Simulation summary

## CH2NH adsorbed on the Rh(111) surface
rev-vdW-DF2 results
minimum bond length from adsorbed-species carbon to surface rhodium: 2.08 angstrom
minimum bond length from adsorbed-species nitrogen to surface rhodium: 2.06 angstrom
r(C–H) within the adsorbate: 1.10 angstrom
r(C–N) within the adsorbate: 1.44 angstrom
r(N–H) within the adsorbate: 1.03 angstrom

## Fe + Sn system (two neutral atoms in free space), lowest electronic state found, unrestricted calculation
scalar-relativistic CCSD(T) results
remark: unlike r2SCAN's
N↑ − N↓ at 1.4 Å separation: 0.00

## slab model of the orthorhombic Pca21 HfO2 (001) surface (free-standing, 6 cation layers), polar axis c, with 1 × (O²⁻ added on the positive face and O²⁻ taken off on the negative face) per 26 Å² cell, faces named by its polarization as cut
one-shot HSE06 on r²SCAN+rVV10 orbitals and geometries results
remark: not checked against measurements; the film left that phase as it relaxed, and what it became depends on the search; rough, as the bare film leaves this phase
(E − E_bare)/N for N charge pairs placed on the film's surfaces: -0.001 eV

## bare Co(0001), surface Co atom (bonded to 9 Co, and to Cl and Hf of the adsorbate; 0.1 Å above the adsorbate-free surface's top heavy atom; one of 2 alike) beside intact adsorbed HfCl4, coverage 1.19 per nm²
r²SCAN ΔSCF on r²SCAN+rVV10 geometries results
remark: its lab check passed, but had no case like this; about the mean of a spin-split line
Co 2p3/2 binding energy shift relative to the substrate peak: -0.12 eV
initial-state term of ΔE_B(Co 2p3/2) relative to the substrate line: -0.13 eV
final-state (screening) contribution to the Co 2p3/2 binding energy shift from the substrate line: 0.01 eV